Computed values

cubic ordered InSb0.25As0.75 [P-43m, cubic] by r2SCAN+D4 → energy relative to the composition-weighted average of InSb and InAs in their F-43m forms 19.95 meV per atom